Computed values

the gas-phase dissociative ionization e⁻ + Te(NHMe)(NEtMe) → Te(NHMe) + NEtMe⁺ (rearranged) + 2 e⁻ was studied in ωB97M-V//ωB97X-D3(BJ) (remark: not checked against measurements), where its thermochemical threshold at 0 K equals 6.94 eV.
Within r²SCAN+rVV10, a surface Mo atom (bonded to 10 Mo, and to Ru of the adsorbate; 0.1 Å above the adsorbate-free surface's top heavy atom; one of 3 alike) beside intact adsorbed Ru(EtCp)2 on clean Mo(110) surface (surface coverage 0.89 nm⁻²) (remark: partly dissociated, with a bond stretched by over 18%) is found to have a Mo-Mo bond length (min) of 2.67 Å, a maximum Mo–Mo bond length of 3.16 Å and a surface–adsorbate Mo–Ru bond length of 2.90 Å.
One HF molecule in densified SiO2 glass (at one cell's bottleneck, in a ring of 9 Si and 9 O atoms, centred 1.9 Å from the nearest atom of the undisturbed glass, closest contact H to O 1.55 Å, at the transition state) was studied in r²SCAN+rVV10 (remark: the glass is a bond-switching model; a lower path may be missing), where its largest harmonic wavenumber of the guest species with the host immobilized equals 3300 cm-1, its rigid-host harmonic frequency ω of guest mode 2 (in descending order of frequency) equals 970 cm-1, its 3rd highest harmonic frequency from the guest-only partial Hessian equals 720 cm-1, its harmonic wavenumber ν̃ of the 4th highest guest mode in a rigid glass matrix equals 330 cm-1 and its harmonic wavenumber ν̃ of the 5th highest guest mode in a rigid glass matrix equals 250 cm-1.
An O atom (bonded to 4 In; 2.77 Å from the defect) at interstitial H (charge -1; as H on metal; nearest metals In at 1.8 Å, In at 1.9 Å, In at 3.0 Å, In at 3.5 Å and Zn at 3.6 Å) in amorphous In-Zn oxide (In:Zn = 5:1) was studied in HSE06 on r²SCAN geometries (remark: such values missed their lab check; a learned potential made the glass; usually not the lowest form at this charge), where its ¹⁷O quadrupolar coupling constant C_Q equals 1.58 MHz.